r2SCAN+SOC run on SbO2 [Pnna], holes finished: Seebeck coefficient at 300 K (doping 1e+18 per cm³) = 701 μV/K, Seebeck coefficient at 300 K (doping 1e+19 per cm³) = 503 μV/K, Seebeck coefficient at 300 K (doping 1e+20 per cm³) = 306 μV/K, Seebeck coefficient at 300 K (doping 1e+21 per cm³) = 120 μV/K
HSE06+SOC run on Sc2Ir5SiB2 [P4/mbm], hole carriers finished: Seebeck coefficient at 300 K (doping 1e+18 per cm³) = -15 μV/K, Seebeck coefficient at 300 K (doping 1e+19 per cm³) = -15 μV/K, Seebeck coefficient at 300 K (doping 1e+20 per cm³) = -15 μV/K, Seebeck coefficient at 300 K (doping 1e+21 per cm³) = -21 μV/K
r2SCAN+SOC run on Ba3PtAl10O20 [C2/m], hole carriers finished: Seebeck coefficient at 300 K (doping 1e+18 per cm³) = 677 μV/K, Seebeck coefficient at 300 K (doping 1e+19 per cm³) = 479 μV/K, Seebeck coefficient at 300 K (doping 1e+20 per cm³) = 279 μV/K, Seebeck coefficient at 300 K (doping 1e+21 per cm³) = 64 μV/K
r2SCAN+SOC run on Li2Sr6Cr2ON8 [P-1], hole carriers finished: Seebeck coefficient at 300 K (doping 1e+18 per cm³) = 706 μV/K, Seebeck coefficient at 300 K (doping 1e+19 per cm³) = 508 μV/K, Seebeck coefficient at 300 K (doping 1e+20 per cm³) = 312 μV/K, Seebeck coefficient at 300 K (doping 1e+21 per cm³) = 127 μV/K
r2SCAN+SOC run on AlTaO4 [Pnc2], electrons (remark: The electrons are so heavy that they may hop rather than move in bands, which the calculation assumes) finished: Seebeck coefficient at 300 K (doping 1e+18 per cm³) = -775 μV/K, Seebeck coefficient at 300 K (doping 1e+19 per cm³) = -577 μV/K, Seebeck coefficient at 300 K (doping 1e+20 per cm³) = -379 μV/K, Seebeck coefficient at 300 K (doping 1e+21 per cm³) = -183 μV/K
HSE06+SOC run on SnNS [P21/c], holes finished: Seebeck coefficient at 300 K (doping 1e+18 per cm³) = 530 μV/K, Seebeck coefficient at 300 K (doping 1e+19 per cm³) = 335 μV/K, Seebeck coefficient at 300 K (doping 1e+20 per cm³) = 154 μV/K, Seebeck coefficient at 300 K (doping 1e+21 per cm³) = 29 μV/K
r2SCAN+SOC run on Ba6TeSe3S2 [C2/m], hole carriers finished: Seebeck coefficient at 300 K (doping 1e+18 per cm³) = 472 μV/K, Seebeck coefficient at 300 K (doping 1e+19 per cm³) = 277 μV/K, Seebeck coefficient at 300 K (doping 1e+20 per cm³) = 104 μV/K, Seebeck coefficient at 300 K (doping 1e+21 per cm³) = 36 μV/K
HSE06+SOC run on LaY7O12 [I212121], holes finished: Seebeck coefficient at 300 K (doping 1e+18 per cm³) = 672 μV/K, Seebeck coefficient at 300 K (doping 1e+19 per cm³) = 474 μV/K, Seebeck coefficient at 300 K (doping 1e+20 per cm³) = 276 μV/K, Seebeck coefficient at 300 K (doping 1e+21 per cm³) = 80 μV/K